Q: What does DFT-HSE06 give for a Ga vacancy near the interface of SiO₂ on the polar faces of GaN (3.3 Å into the GaN from interface 1 (Ga-face (0001) GaN against SiO₂), site bonded to 4 N) (remark: one site in one model; the defect moves or rebonds away from this site; this method missed its lab check)?
A: The Et − Ev (+3/+2), GaN is 0.79 eV, the trap level (+3/+2) below EC of GaN is 2.42 eV, the Fermi level above the amorphous SiO₂ VBM at which charge states +3 and +2 have equal formation energy is 1.82 eV, the EC − Et (+3/+2, a-SiO₂) is 5.66 eV, the Et − Ev (+2/0), GaN is 0.82 eV and the trap level (+2/0) below EC of GaN is 2.39 eV.

Q: What does HISS give for Si on Ga's site with added H near the interface of Al2O3 on GaN(0001) (in the GaN, 6.1 Å away from interface 1 with Al₂O₃, gallium face (0001)) (remark: one site in one model; the passivant doesn't stay bonded at the defect; the same calculation in HSE06 missed its lab check)?
A: The Et − Ev (+2/0), GaN is 2.86 eV.